Simulation summary

HSE06 ΔSCF on r2SCAN+rVV10 geometries run on (-111)-oriented monoclinic HfO2 after surface hydroxylation (2.3 × 10¹⁴ terminal and 2.3 × 10¹⁴ bridging OH groups/cm²), surface O atom (bonded to H and Hf, and to Al of the adsorbate; 0.3 Å above the adsorbate-free surface's top heavy atom) beside intact adsorbed AlMeCl2, surface coverage 0.76 nm⁻² (remark: its lab check passed, but had no case like this; a bond of the surface opens) finished: EB(O 1s) (adsorbate-free surface E_vac = 0, calibrated to one experimental line) = 536.92 eV, ΔEB(O 1s) relative to the substrate line = 1.73 eV
r2SCAN ΔSCF on r2SCAN+rVV10 geometries run on α-cristobalite SiO2(101) with 4.9 single silanols per nm², O atom (in CHCuO2; bonded to C and Cu; one of 2 alike) of the adsorbed product of the step O-Cu(hfac)* + HCOOH → O-Cu(O2CH)* + Hhfac (earlier: Cu(hfac)2 binds at O-H and loses hfac as Hhfac), coverage 0.61 per nm² (remark: its lab check passed, but had no case like this; the product may have lower forms) finished: EB(O 1s) (adsorbate-free surface E_vac = 0, calibrated to one experimental line) = 537.88 eV, ΔEB(O 1s) relative to the substrate line = -0.10 eV, O 1s CLS in the initial-state approximation, relative to the substrate peak = 0.37 eV, final-state contribution to the O 1s core-level shift relative to the substrate peak = -0.47 eV
LAK ΔSCF on r2SCAN geometries run on TiN(001)–amorphous Al2O3–TiN(001) junction with O added at an areal density of 5.2 nm⁻², O atom (bonded to 4 Al at 1.84 to 2.18 Å; 2.9 Å from the defect's centre; 5.0 Å into the amorphous Al2O3 from the electrode's outer plane) at an O vacancy (2.1 Å into the amorphous Al2O3 from the electrode's outer plane) in a stack (remark: atoms' shifts narrowly missed their lab check; one small model of the interface; the stack has a lower, rebuilt form; the oxide's binding energies are probably too high) finished: O 1s core-electron binding energy (CEBE) from the Fermi level, with one-line calibration to experiment = 532.57 eV
r2SCAN ΔSCF on r2SCAN+rVV10 geometries run on hydroxyl-terminated hexagonal La2O3(0001) with a surface OH density of 10.0 nm⁻², surface O atom (bonded to 2 H and 2 La; donating 2 H bonds to O; 0.3 Å above the adsorbate-free surface's top heavy atom) beside intact adsorbed hexafluoroacetylacetone (enol), surface coverage 0.83 nm⁻² (remark: its lab check passed, but had no case like this; one of several forms of this termination; the surface is metastable, as it has a lower form; a bond of the surface opens; a little less sure, as it converged slowly) finished: EB(O 1s) (adsorbate-free surface E_vac = 0, calibrated to one experimental line) = 536.57 eV
PBEsol ΔSCF on r2SCAN+rVV10 geometries run on amorphous Ta2O5 with 4.7 OH per nm², surface O atom (bonded to 2 Ta, and to Hf of the adsorbate; 1.9 Å below the adsorbate-free surface's top heavy atom) beside the adsorbed product of the step O-H* + O-Hf(NEtMe)3* → (O)2Hf(NEtMe)2* + HNEtMe (earlier: Hf(NEtMe)4 binds at O-H and loses NEtMe as HNEtMe), coverage 0.79 per nm² (remark: its lab check passed, but had no case like this; one small patch, and a learned potential made the glass; the surface is metastable, as it has a lower form; the product may have lower forms) finished: EB(O 1s) (adsorbate-free surface E_vac = 0, calibrated to one experimental line) = 535.21 eV, ΔEB(O 1s) relative to the substrate line = -0.13 eV
r2SCAN ΔSCF on r2SCAN+rVV10 geometries run on surface-hydroxylated m-ZrO2(-111) (4.5 OH_br/nm²), surface O atom (bonded to Zr, and to Hf of the adsorbate; 0.7 Å above the adsorbate-free surface's top heavy atom; one of 2 alike) beside the adsorbed product of the step O-H* + O-HfCl3* → (O)2HfCl2* + HCl (earlier: HfCl4 binds at O-H and loses Cl as HCl), surface coverage 0.75 nm⁻² (remark: its lab check passed, but had no case like this; the product may have lower forms) finished: EB(O 1s) (adsorbate-free surface E_vac = 0, calibrated to one experimental line) = 533.24 eV, ΔEB(O 1s) relative to the substrate line = -1.42 eV, O 1s CLS in the initial-state approximation, relative to the substrate peak = -1.47 eV, final-state contribution to the O 1s core-level shift relative to the substrate peak = 0.05 eV
PBEsol ΔSCF on r2SCAN+rVV10 geometries run on hydroxylated α-Al2O3(0001), with 15.3 bridging OH per nm², O atom (in C6H14AlO2; bonded to C and Al; accepting an H bond from O; one of 2 alike) of the adsorbed product of the step O-H* + Al(OiPr)3 → O-Al(OiPr)2* + iPrOH, coverage 0.73 per nm² (remark: its lab check passed, but had no case like this; the product may have lower forms) finished: EB(O 1s) (adsorbate-free surface E_vac = 0, calibrated to one experimental line) = 534.93 eV, ΔEB(O 1s) relative to the substrate line = 0.59 eV
HSE06 ΔSCF on r2SCAN+rVV10 geometries run on hydroxylated bixbyite In2O3(111), with 3.4 bridging OH per nm², surface O atom (bonded to In, and to Ti of the adsorbate; 0.7 Å above the adsorbate-free surface's top heavy atom) beside the adsorbed product of the step O-H* + Ti(NMe2)4 → O-Ti(NMe2)3* + HNMe2, coverage 0.56 per nm² (remark: its lab check passed, but had no case like this; the product may have lower forms) finished: EB(O 1s) (adsorbate-free surface E_vac = 0, calibrated to one experimental line) = 534.21 eV, ΔEB(O 1s) relative to the substrate line = 0.39 eV